| Formula | System | Method | Remark | Energy of the reaction-path end point relative to the neutral dangling bond and NH3 at infinite separation [eV] |
|---|---|---|---|---|
| Ge dangling bond back-bonded to three Ge atoms near the SiO2/Ge(001) interface | 0.7 Å into the Ge from interface 1, total charge 0, reaction: Ge• + NH3 → Ge-NH2 + H | RPBE | one path at one site in one model; the released atom ends up bonded, not free; the bonds that change differ from those named; the end differs between HSE06 and r2SCAN; not checked against measurements | 1.45 |